Simulation summary

We ran r2SCAN on orthorhombic KMoO2F3 [#74] and found that its mean Bader effective charge QB of K is 0.93 e, its mean Bader effective charge QB of Mo is 2.91 e, its mean Bader effective charge QB of O is -0.85 e and its mean Bader effective charge QB of F is -0.71 e. When rhombohedral AlSiPo [#166] is calculated with r²SCAN+rVV10, the mean Bader effective charge QB of Al is 1.80 e, the mean Bader effective charge QB of Si is -0.56 e and the mean Bader effective charge QB of Po is -1.24 e.